DFT results

rev-vdW-DF2 gives the reaction CH3OH* → CH3* + OH* on Ir(111) precovered with 1.9 hfac per nm² (1.61 nm² cell, hfac: hexafluoroacetylacetonate) (remark: this method missed its lab check on clean surfaces' barriers; the clean surface's cell may differ in width) an energy of the transition state less that on the clean surface, both relative to the gas of -0.22 eV.

r2SCAN on r2SCAN+rVV10 geometries gives the adsorbed product of the step O-H* + AlMe3 → O-AlMe2* + CH4 on α-quartz SiO2(0001) with a geminal silanol density of 9.7 nm⁻² (coverage 0.70 per nm²) (remark: the product may have lower forms) a shift of the vacuum level by the adsorbate (relative to the adsorbate-free surface) of 0.13 eV.

DFT-r2SCAN gives vanadium (V, which isn't a vacancy) on Si's site next to interstitial F in 4H-SiC (space group P63mc) (4H polytype, charge +2, on the Si site with 4 C at 1.88 to 1.89 Å, atom: C with 1 F at 1.46 Å and 3 Si at 1.87 Å, 1.5 Å from the defect) a Bader charge of C (ground state) of -1.50 e and a change in the Bader charge of C (from the perfect crystal) of 1.23 e.

DFT-HSE06 gives a substitutional Ge impurity at the Zr site next to a substitutional Sr impurity at the Zr site in baddeleyite (zirconia) (charge -1, spin 1/2, about C1 symmetry, nucleus: Sr with 7 O at 2.29 to 2.57 Å, part of the defect, 4.45 Å from the atom with the most spin) (remark: this charge is never the stable one; the sign means little, as η is near 1) a quadrupole coupling eQVzz/h of ⁸⁷Sr of -84.6 MHz and a field-gradient asymmetry η of 0.93.

harmonic transition-state theory on r2SCAN+rVV10//rev-vdW-DF2 gives the reaction HCl* → Cl* + H* on Mo(321) precovered with 7.2 Cl per nm² (1.11 nm² cell) (remark: the same calculation in rev-vdW-DF2 missed its lab check on clean surfaces' barriers; the saddle has no imaginary mode on a rigid slab; any barrier to entering the layer is left out; the saddle is mainly another motion than the bond's breaking) a log10 of the reaction probability per collision from the gas (300 °C, if the layer doesn't block it) of -0.1.

r2SCAN+rVV10 predicts that the ligand transfer F* + SOCl2 → Cl* + SOFCl, which hands Cl to a top Al atom (originally bonded to 5 F) on α-AlF3(01-12) at its fivefold site (1.92 nm² cell) has a zero-point correction to the activation barrier (from the adsorbed state) of -0.04 eV, a zero-point correction to the transition-state energy (relative to the separated reactants) of 0.00 eV and a zero-point correction to the adsorption energy before reaction of 0.04 eV.

r2SCAN on HSE06 geometries gives a P-on-In antisite defect next to a P-on-In antisite defect in cubic indium phosphide (space group F-43m, cubic) (charge +1, spin 1/2, about C1 symmetry) (remark: this charge is never the stable one) a net spin on all the In atoms of 0.15 electrons and a net spin on all the P atoms of 0.85 electrons.

DFT-PBEsol gives an isolated Au adatom on TiN(111) with F adsorbed at full coverage on the would-be N sites of the next layer (unreacted with the surface) (remark: the same calculation in r2SCAN+rVV10 missed its lab check; the intact adatom is only metastable; an idealized termination) a binding energy against the free atom (positive if bound) of 0.33 eV.